Calculated properties

formula	symmetry	theory	result
SnCoTi	Pnma, No. 62	r2SCAN	avg. Bader vol. (Ti) 11.5 Å3; avg. Bader vol. (Co) 15.0 Å3; avg. Bader vol. (Sn) 23.3 Å3
Co3Mn	I4/mmm, No. 139	r2SCAN	avg. Bader vol. (Mn) 10.8 Å3; avg. Bader vol. (Co) 12.0 Å3
TiNa8As4	Fd-3m, No. 227	r2SCAN	avg. Bader vol. (Na) 11.2 Å3; avg. Bader vol. (Ti) 11.9 Å3; avg. Bader vol. (As) 54.8 Å3
CdK2RbH5	I4/mcm, No. 140	r2SCAN	avg. Bader vol. (Rb) 29.3 Å3; avg. Bader vol. (K) 22.5 Å3; avg. Bader vol. (Cd) 25.0 Å3; avg. Bader vol. (H) 15.1 Å3
In3TiZr5	P63/mcm, No. 193	r2SCAN	avg. Bader vol. (Zr) 18.9 Å3; avg. Bader vol. (Ti) 17.5 Å3; avg. Bader vol. (In) 28.5 Å3
Sn2Zn	Fm-3m, No. 225	r2SCAN	avg. Bader vol. (Zn) 17.3 Å3; avg. Bader vol. (Sn) 28.8 Å3
Cu3SrRb2F12	C2/m, No. 12	r2SCAN	avg. Bader vol. (Rb) 27.1 Å3; avg. Bader vol. (Sr) 16.5 Å3; avg. Bader vol. (Cu) 7.4 Å3; avg. Bader vol. (F) 14.5 Å3
Zn5Pd2La	Immm, No. 71	r2SCAN	avg. Bader vol. (La) 22.5 Å3; avg. Bader vol. (Pd) 20.9 Å3; avg. Bader vol. (Zn) 15.7 Å3